DFT results

hydroxylated α-cristobalite SiO2(101) with 4.9 single silanols per nm², reaction O-WF5* + SiH4 → O-WHF4* + SiH3F (ligand swap with a co-reactant; following O-H* + WF6 → O-WF5* + HF; the grafted W is bonded to one O of the surface), 1.63 nm² surface cell by RPBE//r2SCAN+rVV10 (remark: not checked against measurements) -> surface reaction barrier from the adsorbed reactant, E_act 1.25 eV, ETS − E(separated reactants) 1.43 eV, reverse reaction barrier relative to the adsorbed product state 0.59 eV, overall barrier height, largest energy difference between any state and a later, higher one, counting desorption 1.43 eV
Si(111) with every top Si atom bearing a single F, etch step (*Si)3Si• + CHF3(g) → (*Si)3SiF + CHF2(g) (the dangling bond taking F from CHF3), 1.15 nm² surface cell by rev-vdW-DF2//r2SCAN+rVV10 (remark: r2SCAN+rVV10 missed its lab check on barriers; semilocal DFT tends to lower or remove radicals' barriers) -> forward activation barrier starting from the adsorbed reactant 0.71 eV, ETS − E_separated reactants 0.53 eV, Ea,reverse relative to an intermediate 0.88 eV, maximum energy climb along the path through desorption, from any state to a later one 0.71 eV